scalar-relativistic r2SCAN gives a free pair of neutral lithium and sulfur atoms (lowest state found, a positive value means S is the positive end of the dipole) a dipole at 0.05 Å internuclear separation of 1.58 D, a dipole at 0.07 Å internuclear separation of 2.86 D, a dipole at 0.1 Å internuclear separation of 3.88 D, a dipole at 0.125 Å internuclear separation of 4.08 D, a dipole at 0.15 Å internuclear separation of 4.04 D and a dipole at 0.2 Å internuclear separation of -0.44 D.

ωB97X-D3(BJ) predicts that gaseous Ta(CH3N(CH3)NH)Cl4 has a μ_tot of 7.18 D.

PBE0-D3(BJ) predicts that gaseous GaMe2(nBu) has a dipole moment of the molecule, μ of 0.57 D, an energy of the highest-lying occupied molecular orbital of -6.92 eV, a calculated H-L gap of 6.63 eV, a zero point energy of 506.7 kJ mol⁻¹, a standard entropy S° at 298 K of 446 J/(mol K) and a harmonic frequency of the mode with the highest IR intensity of 774 cm-1.

scalar-relativistic r2SCAN gives a free pair of neutral zirconium and cadmium atoms (lowest state found, a positive value means Cd is the positive end of the dipole) a dipole at 0.3 Å internuclear separation of -1.62 D, a dipole at 0.35 Å internuclear separation of -2.86 D, a dipole at 0.4 Å internuclear separation of -0.36 D, a dipole at 0.45 Å internuclear separation of -1.32 D, a dipole at 0.5 Å internuclear separation of -2.69 D and a dipole at 0.6 Å internuclear separation of -4.83 D.

PBE0-D3(BJ) gives gaseous Cu(hfac)(NCMe) (NCMe: acetonitrile, hfac: hexafluoroacetylacetonato) a dipole moment of the molecule, μ of 9.46 D, an energy of the highest-lying occupied molecular orbital of -6.30 eV, a calculated H-L gap of 4.41 eV, a zero point energy of 299.0 kJ mol⁻¹, a standard entropy S° at 298 K of 597 J/(mol K) and a harmonic frequency of the mode with the highest IR intensity of 1188 cm-1.

ωB97M-V without VV10//ωB97X-D3(BJ) gives gaseous Ni(dmamp) (name: (1-dimethylamino-2-methyl-2-propoxo)nickel) a μ_tot of 5.02 D.

PBE0-D3(BJ) predicts that gaseous WMe5 has a dipole moment of the molecule, μ of 1.57 D, an energy of the highest-lying occupied molecular orbital of -5.06 eV, a calculated H-L gap of 3.84 eV, a zero point energy of 463.4 kJ mol⁻¹, a standard entropy S° at 298 K of 453 J/(mol K) and a harmonic frequency of the mode with the highest IR intensity of 3082 cm-1.

ωB97M-V without VV10//ωB97X-D3(BJ) predicts that gaseous GeI (name: iodogermylidyne radical) has a μ_tot of 1.51 D.

PBE0-D3(BJ) gives gaseous GeH2Me2 a dipole moment of the molecule, μ of 0.70 D, an energy of the highest-lying occupied molecular orbital of -8.50 eV, a calculated H-L gap of 8.33 eV, a zero point energy of 233.0 kJ mol⁻¹, a standard entropy S° at 298 K of 312 J/(mol K) and a harmonic frequency of the mode with the highest IR intensity of 2116 cm-1.

scalar-relativistic r2SCAN gives an isolated pair of neutral Tc and Ag atoms (lowest electronic state found, positive if the Ag end is positive) a dipole at 0.35 Å internuclear separation of -4.60 D, a dipole at 0.4 Å internuclear separation of -1.89 D, a dipole at 0.45 Å internuclear separation of -1.60 D, a dipole at 0.5 Å internuclear separation of -2.53 D, a dipole at 0.6 Å internuclear separation of -3.35 D and a dipole at 0.7 Å internuclear separation of -3.33 D.

ωB97X-D3(BJ) predicts that gaseous TiH(CH3)Cp2 has a μ_tot of 1.83 D.

ωB97M-V without VV10//ωB97X-D3(BJ) predicts that gaseous AlMe(OH) (name: hydroxo(methyl)aluminium) has a μ_tot of 1.00 D.